Computed values

compound	space group	system	method	remark	result
trigonal ordered Si$_{0.5}$Ge$_{0.5}$	No. 156	As-for-Ge substitution (AsGe) (site 1 of 3), 1/12 substitution	LDA	-	substitution energy E$_{sub}$ 0.45 eV
triclinic LaY$_5$Ni$_4$Au$_4$	No. 1	-	MACE-MPA-0 (machine-learned potential)	-	aggregate shear-wave velocity V$_S$ 1.714 km/s; Θ$_D$ (elastic) 204.9 K
Mn2Fe3Al3	Immm	(010) surface, 3.9 Å film	GGA-PBEsol	doubtful	near-Fermi-level density of states (DOS, window half-width ≈ 0.2 eV) 1.054 states/eV per atom; near-E$_F$ spin polarization -27.72 %; largest local magnetic moment (spin contribution) 2.272 μB
orthorhombic TaNi$_5$ (1 0 0)	No. 65	3.6 Å thick film	r²SCAN	-	average nearest-neighbour interatomic distance 2.384 Å; film thickness measured between the outermost atomic centers 1.703 Å; minimum nearest-neighbour distance 2.357 Å
orthorhombic SnGe$_5$	No. 25	-	LDA	-	near-Fermi-level density of states (DOS, window half-width ≈ 0.4 eV) 0.049 states/eV per atom
orthorhombic ordered CdSe$_{0.4}$Te$_{0.6}$ (1 0 0)	No. 44	6.7 Å thick film	GGA-PBEsol	-	surface energy σ 0.31 J/m2
monoclinic Au$_5$In$_2$ (1 1 0)	No. 15	9.6 Å thick film	GGA-PBEsol	doubtful: the cells may differ in a second way, such as a distortion that only some of them made, so their differences needn't come from the stated change	surface energy σ 0.82 J/m2
K2CdSnS4	C2	-	GGA-PBEsol	-	directionally averaged hole effective mass (harmonic mean) 0.867 m0; shear modulus (VRH average) 9.85 GPa; Young's modulus (Voigt–Reuss–Hill average) 25.87 GPa; Hill-averaged Poisson ratio 0.313; v$_L$ (polycrystal) 3.340 km/s
ilmenite-type ZnSiO$_3$	-	Sb-for-Zn substitution (SbZn), 1/8 substitution	PET-MAD-S 1.6 (machine-learned potential)	-	substitution energy E$_{sub}$ 3.90 eV
trigonal BaPtBiO$_6$	No. 149	neutral H interstitial defect ($\mathrm{H_{i}}$), supercell of 27 atoms	GGA-PBEsol	-	near-Fermi-level density of states (DOS, window half-width ≈ 0.4 eV) 0.541 states/eV per atom
tetragonal HfZrCN (1 0 0)	No. 119	9.2 Å thick film	r2SCAN+SOC	-	workfunction 2.94 eV
LaNiCu2	P-1	(001) surface, 12.0 Å film	GGA-PBEsol	-	surface energy σ 1.34 J/m2